{"formula": "bare NiSi(010), in the setting Pnma, whose b is the shortest axis", "case": "surface Ni atom (bonded to 4 Si, and to Cl of the adsorbate; 0.2 Å above the adsorbate-free surface's top heavy atom) beside reacted SiH2Cl2 (split into ClH2Si (on Ni and Si) and Cl (on Si)), coverage 0.89 per nm²", "xc": "PBEsol ΔSCF on r2SCAN+rVV10 geometries", "remark": "its lab check passed, but had no case like this; the thin slab distorts; the surface is metastable, as it has a lower form; other products may be lower", "Ni 2p3/2 CLS relative to the substrate component [eV]": -0.89}